Q: What does hybrid DFT (HSE06) give for Si on Hf's site near the interface of amorphous HfO2 on amorphous InGaZn4O7 (2.5 Å into the amorphous HfO2 from interface 1, at a site bonded to 7 O) (remark: one site in one model; a metastable level; includes a wider rearrangement of the stack; involves a charge at which the stack's own anions bond to each other; not converged with the cell's size; this method missed its lab check; includes rebonding)?
A: The mass-weighted displacement ΔQ between the charge states (+2/+1) is 10.0 amu^½ Å.

Task: estimate the DFT (r2SCAN) result for an Al–Li defect pair (Al$_{Ga}$–Li$_{Ga}$) in alpha-gallium mononitride (N↑ − N↓ equivalent to 2 μB at q = 0 and 1 μB at q = -1).
Answer: mass-weighted displacement ΔQ between the charge states (0/-1) 0.92 amu^½ Å and largest displacement of an atom between the charge states (0/-1) 0.11 Å

Q: What does HISS give for a C–vacancy defect pair (C$_{O}$–v$_{O}$) in α-quartz silicon(IV) oxide in P3$_{2}$21 (N↑ − N↓ equivalent to 1 μB at q = -1 and 0 μB at q = -2)?
A: The mass-weighted displacement ΔQ between the charge states (-1/-2) is 2.18 amu^½ Å and the largest displacement of an atom between the charge states (-1/-2) is 0.29 Å.

Q: What does DFT (r2SCAN) give for a substitutional Hf impurity at the Al site in theta-aluminium oxide (Al site surrounded by 6 O atoms averaging 1.93 Å away, m$_{tot}$(q = 0) = 1 μB, m$_{tot}$(q = -1) = 0 μB)?
A: The mass-weighted displacement ΔQ between the charge states (0/-1) is 2.49 amu^½ Å and the largest displacement of an atom between the charge states (0/-1) is 0.28 Å.

Task: estimate the HISS result for a substitutional Sc impurity at the Sn site in cassiterite (tin(IV) oxide) (N↑ − N↓ equivalent to 2 μB at q = +1 and 1 μB at q = 0).
Answer: mass-weighted displacement ΔQ between the charge states (+1/0) 3.32 amu^½ Å and largest displacement of an atom between the charge states (+1/0) 0.19 Å

Q: What does hybrid DFT (HSE06) give for an Al–vacancy defect pair (Al$_{Hf}$–v$_{O}$) in m-hafnium dioxide (4-fold Hf-coordinated O site, mean distance 2.20 Å, total magnetic moment 1 μB for q = 0 and 0 μB for q = -1, metastable configuration for q = 0)?
A: The mass-weighted displacement ΔQ between the charge states (0/-1) is 2.80 amu^½ Å and the largest displacement of an atom between the charge states (0/-1) is 0.11 Å.

Q: What does DFT (r2SCAN) give for Mg on Si's site next to a vacancy of Si in 4H-SiC in P63mc (on the quasi-cubic site of Si and the quasi-cubic site of Si, net spin 0 μB at charge 0 and 1 μB at charge -1, in a metastable form at charge 0) (remark: the same atoms are lower as another defect; may be a broken-symmetry spin state)?
A: The mass-weighted displacement ΔQ between the charge states (0/-1) is 0.72 amu^½ Å and the largest displacement of an atom between the charge states (0/-1) is 0.09 Å.

Task: estimate the DD-r2SCAN result for a vacancy–H defect pair (v$_{O}$–H$_{i}$) in hafnium zirconate in Pc (at an O site coordinated by 2 Hf and 2 Zr (mean distance 2.19 Å), magnetic moment 1 μB in charge state 0 and 0 μB in charge state -1, metastable configuration in charge state 0) (remark: one charge is never the lowest (negative U)).
Answer: mass-weighted displacement ΔQ between the charge states (0/-1) 2.59 amu^½ Å and largest displacement of an atom between the charge states (0/-1) 0.70 Å

Q: What does DFT (r2SCAN) give for a substitutional Pb impurity at the Zn site in zinc-blende ZnSe (N↑ − N↓ equivalent to 1 μB at q = +1 and 0 μB at q = 0)?
A: The mass-weighted displacement ΔQ between the charge states (+1/0) is 2.19 amu^½ Å and the largest displacement of an atom between the charge states (+1/0) is 0.10 Å.

Q: What does hybrid DFT (HSE06) give for an interstitial H atom close to the interface between SiO$_{2}$ and Si(001) (model no. 3) (distance to interface 1 = 1.3 Å, in a-SiO$_{2}$, CN(Si) = 1 at q = +1, CN(Si) = 1 at q = -1) (remark: one site in one model; one charge is only metastable; its rebonding leaves an atom further out short of a bond; this method missed its lab check; includes rebonding)?
A: The mass-weighted displacement ΔQ between the charge states (+1/-1) is 12.0 amu^½ Å.

Task: estimate the DD-r2SCAN result for Ir on Zr's site in monoclinic ZrO2 in P21/c (net spin 3 μB at charge +2 and 2 μB at charge +1) (remark: the spin is unsure).
Answer: mass-weighted displacement ΔQ between the charge states (+2/+1) 1.67 amu^½ Å and largest displacement of an atom between the charge states (+2/+1) 0.16 Å

Task: estimate the HISS result for a Sc–vacancy defect pair (Sc$_{Al}$–v$_{Al}$) in 2H-aluminium nitride (total magnetic moment 1 μB for q = -2 and 0 μB for q = -3, metastable configuration at q = -2).
Answer: mass-weighted displacement ΔQ between the charge states (-2/-3) 1.58 amu^½ Å and largest displacement of an atom between the charge states (-2/-3) 0.19 Å